When an O vacancy with added H and F near the interface of amorphous HfO2 on amorphous InGaZn4O7 (0.6 Å into the amorphous InGaZn4O7 from interface 1) is calculated with DFT (r2SCAN) (remark: one site in one model; one charge is only metastable; the same calculation in HSE06 missed its lab check), the ε(+2/+1) − E_VBM, a-InGaZn4O7 is 4.46 eV.

We ran HISS on H interstitial near the amorphous Al2O3/amorphous InGaZn4O7 interface (distance to interface 2 = 2.1 Å, in a-InGaZn4O7, CN(O) = 1 at q = +1, CN(O) = 1 at q = -1) (remark: one site in one model; one charge is only metastable; the glass itself may hold the carrier; includes a wider rearrangement of the stack; the H stays a proton, with its electrons on the stack's own atoms; not converged with the cell's size; its depth differs with its charge; the same calculation in HSE06 missed its lab check) and found that its ε(+1/-1) − E_VBM, a-InGaZn4O7 is 3.65 eV.